Mg2Cd2S3Se in Cm was studied in PBEsol+D3(BJ) (remark: doubtful), where its hole mass (harmonic mean over directions) equals 0.520 m_e.
Within GGA-PBEsol, the (101) surface of Ti5AlSn2 in I4/mcm (11.5 Å film) is found to have a density of states within about 0.2 eV of the Fermi level of 1.266 states/eV per atom.
A lutetium dopant on a titanium site in half-Heusler PtTiGe (1 out of 8) was studied in B3PW91, where its calculated widest gap near the Fermi level equals 1.304 eV and its calculated gap between filled and empty levels equals 0.000 eV.
Within r2SCAN+D3(BJ)-ATM, Si substituting for N in In4NAs3 in P-4m2 (1 in 4) is found to have a calculated gap between filled and empty levels of 0.000 eV.
A two-dimensional (2D) nanosheet of Sn₃V₂S₁₀ in C2/m (layer count 1) was studied in HSE06+D3(BJ) (remark: doubtful: the cells may be in different spin or electronic states, so their differences needn't come from the stated change), where its calculated band gap equals 0.45 eV.
Within HSE06 hybrid DFT, SnPd₂La₂ in P4/mbm is found to have a density of states within about 0.2 eV of the Fermi level of 0.510 states/eV per atom.
A neutral Si-on-Ge antisite in Ni5GeSi in P4/mmm (28-atom cell, from the pure elements) was studied in BLYP (remark: doubtful: it includes the strain energy of another functional's geometry), where its defect formation energy equals -0.74 eV.
Within GGA-PBEsol, Tl₂Co₃O₈ in C2/m is found to have a bulk modulus of 155 GPa.